r²SCAN+rVV10 shifted to the HSE06 gap predicts that Ag3VTe4 (space group Pmn21) has a calculated absorption threshold measured from the band-gap energy of 0.40 eV, a photon energy at which the direct absorption coefficient reaches 10 μm⁻¹ of 1.21 eV, an absorption coefficient at 589 nm from direct transitions of 37 per μm and a theoretical maximum power conversion efficiency of a 0.5 μm thick solar cell from direct absorption of 14.9 %. r²SCAN predicts that orthorhombic Ta3V (space group Cmcm, orthorhombic) has an average Bader charge of Ta of -0.13 e and an average Bader charge of V of 0.38 e.